## PtNi2Co [I4/mmm]
r2SCAN results
Re εr at 633 nm wavelength: -11
absorptive part ε2 of the complex permittivity for 633 nm light: 30

## MoRhPd [I4mm]
r2SCAN results
Re εr at 633 nm wavelength: -11
absorptive part ε2 of the complex permittivity for 633 nm light: 31

## Bi4Ga4CdS [R3m]
r2SCAN+rVV10 results
Re εr at 633 nm wavelength: 6.5
absorptive part ε2 of the complex permittivity for 633 nm light: 15

## PdCoLa2N [P4/mmm]
r2SCAN results
Re εr at 633 nm wavelength: 2.0
absorptive part ε2 of the complex permittivity for 633 nm light: 17

## Ag3CuCa4 [Pmm2]
r2SCAN results
Re εr at 633 nm wavelength: -11
absorptive part ε2 of the complex permittivity for 633 nm light: 11

## In5AgBa6 [Cmmm]
r2SCAN results
Re εr at 633 nm wavelength: -7.6
absorptive part ε2 of the complex permittivity for 633 nm light: 15

## ScZrNi2Sn2 [R3m]
r2SCAN results
Re εr at 633 nm wavelength: 9.9
absorptive part ε2 of the complex permittivity for 633 nm light: 15

## VFeCoSi [F-43m]
r2SCAN results
Re εr at 633 nm wavelength: 39
absorptive part ε2 of the complex permittivity for 633 nm light: 28